Calculated properties

crystal & space group & case & method & remark & result \\
\hline
Cu$_3$NiTe$_4$ & #215 & Sb incorporated on the Te sublattice, substituted fraction x = 1/16 & r2SCAN & - & density of states within about 0.4 eV of the Fermi energy 0.646 states/eV per atom \\
Mo2TiSe3Te3 & Cm & - & rev-vdW-DF2 & - & density of states within about 0.4 eV of the Fermi energy 0.390 states/eV per atom \\
Zr$_2$Pd$_4$ZnAl & #164 & In incorporated on the Pd sublattice (next to 4 Pd, 3 Zn and 4 Zr), substituted fraction x = 1/16 & AM05 & - & density of states within about 0.4 eV of the Fermi energy 0.579 states/eV per atom \\
1T-TiSe$_2$ & - & Mo incorporated on the Ti sublattice, substituted fraction x = 1/9 & rVV10 & - & density of states within about 0.4 eV of the Fermi energy 0.441 states/eV per atom; spin polarization ratio near the Fermi energy 6.64 %; net spin magnetization integrated over the cell 1.22 Bohr magnetons; maximum site-projected spin moment 0.861 Bohr magnetons \\
TiS & #187 & Te incorporated on the S sublattice, substituted fraction x = 1/27 & HSE12s & - & density of states within about 0.4 eV of the Fermi energy 0.142 states/eV per atom \\
SrAgCu2Sb2 & P-3m1 & K substituting for Sr, 1 in 4 & r2SCAN & - & density of states within about 0.4 eV of the Fermi energy 0.388 states/eV per atom \\
CoAu$_5$Sn$_2$ & #6 & - & PBEsol & - & density of states within about 0.4 eV of the Fermi energy 0.602 states/eV per atom; spin polarization ratio near the Fermi energy -23.69 %; maximum site-projected spin moment 0.718 Bohr magnetons \\
LaPtGeN & P4/nmm & - & PBEsol & - & density of states within about 0.4 eV of the Fermi energy 0.356 states/eV per atom \\
In$_2$Al$_4$N$_3$P$_3$ & #1 & neutral Al vacancy (site 1 of 4), 24 atoms per supercell & LDA & - & density of states within about 0.4 eV of the Fermi energy 0.132 states/eV per atom \\
In$_2$GaTe$_3$ & #164 & neutral In self-interstitial, 24 atoms per supercell & optB86b-vdW & - & density of states within about 0.4 eV of the Fermi energy 0.436 states/eV per atom \\
purple plague (AuAl$_2$) & #225 & - & HSE06 & - & density of states within about 0.4 eV of the Fermi energy 0.251 states/eV per atom \\
Au4In5Sn3 & I-42m & Hg substituting for In (site 3 of 3), 20% Hg & LDA & - & density of states within about 0.4 eV of the Fermi energy 0.333 states/eV per atom \\
B2 PdCu & - & - & OFR2 & - & density of states within about 0.4 eV of the Fermi energy 1.145 states/eV per atom \\
6R-TaS2 & R3m & Ca substituting for Ta (site 2 of 2), 1 in 8 & r2SCAN & - & density of states within about 0.4 eV of the Fermi energy 0.369 states/eV per atom \\
MgYCu$_2$ & #225 & - & MS2 & doubtful: the k-mesh, or the interpolation on it, may be too coarse & density of states within about 0.4 eV of the Fermi energy 0.674 states/eV per atom \\
Sc$_9$Ni$_3$PtAu$_5$ & #8 & large pair separation & PBEsol & - & density of states within about 0.4 eV of the Fermi energy 0.760 states/eV per atom; pair binding energy (negative = bound) -0.110 eV \\
Nb$_5$Ga$_4$ & #193 & Li incorporated on the Ga sublattice (9-fold site), substituted fraction x = 1/16 & r2SCAN & - & density of states within about 0.4 eV of the Fermi energy 0.490 states/eV per atom \\
Cu$_7$GaAl$_4$ & #2 & neutral Cu antisite on the Al site (next to 4 Al and 8 Cu), 24 atoms per supercell & r2SCAN+D3(BJ)-ATM & - & density of states within about 0.4 eV of the Fermi energy 0.221 states/eV per atom \\
ordered W$_{0.5}$Mo$_{1.5}$C & #3 & neutral Mo self-interstitial, 24 atoms per supercell & HSE06 & - & density of states within about 0.4 eV of the Fermi energy 0.407 states/eV per atom \\
La$_3$Pt$_4$Ge$_2$ & #12 & neutral Ge self-interstitial, 27 atoms per supercell & BLYP & - & density of states within about 0.4 eV of the Fermi energy 0.558 states/eV per atom \\
hP12-WB$_2$ & #194 & Bi incorporated on the W sublattice, substituted fraction x = 1/16 & r2SCAN & - & density of states within about 0.4 eV of the Fermi energy 0.270 states/eV per atom \\
ScHf$_4$Zn$_5$ & #123 & W incorporated on the Sc sublattice, substituted fraction x = 1/4 & LDA & - & density of states within about 0.4 eV of the Fermi energy 0.538 states/eV per atom \\
AgSbTe & #12 & - & PBEsol+D3(BJ) & - & density of states within about 0.4 eV of the Fermi energy 0.295 states/eV per atom \\
L12 PdCu$_3$ & - & Au incorporated on the Cu sublattice, 3.7% Au doping & LDA & - & density of states within about 0.4 eV of the Fermi energy 0.355 states/eV per atom \\
TiHf$_2$NbC$_4$ & #10 & neutral H in an interstitial position, 32 atoms per supercell & PBEsol & - & density of states within about 0.4 eV of the Fermi energy 0.258 states/eV per atom \\
V$_3$Ni$_2$ & #69 & - & PBEsol & - & density of states within about 0.4 eV of the Fermi energy 0.948 states/eV per atom \\
Nb$_6$Al$_7$ & #166 & Co incorporated on the Al sublattice (6-fold site), substituted fraction x = 1/28 & HSE06 & - & density of states within about 0.4 eV of the Fermi energy 0.435 states/eV per atom \\
Ba$_3$Pt$_7$Sn$_2$ & #12 & neutral C in an interstitial position, 36 atoms per supercell & TM & - & density of states within about 0.4 eV of the Fermi energy 0.399 states/eV per atom \\
Pt$_5$In & #12 & - & HSE06 & - & density of states within about 0.4 eV of the Fermi energy 0.669 states/eV per atom \\
MnSbTe & - & neutral Te antisite on the Sb site in a sheet, 36 atoms per supercell & HSE06 & - & density of states within about 0.4 eV of the Fermi energy 0.374 states/eV per atom; spin polarization ratio near the Fermi energy 32.12 %; net spin magnetization integrated over the cell 37.68 Bohr magnetons; maximum site-projected spin moment 3.696 Bohr magnetons \\
Ba$_2$MgAg$_7$ & #115 & Au incorporated on the Mg sublattice, substituted fraction x = 1/4 & optPBE-vdW & - & density of states within about 0.4 eV of the Fermi energy 0.373 states/eV per atom \\
ordered Ge$_{0.5}$Si$_2$Sn$_{0.5}$C$_2$ & #8 & neutral C antisite on the Si site (4-fold site), 30 atoms per supercell & r2SCAN+D3(BJ) & doubtful: the cells may differ in a second way, such as a distortion that only some of them made, so their differences needn't come from the stated change & density of states within about 0.4 eV of the Fermi energy 0.087 states/eV per atom \\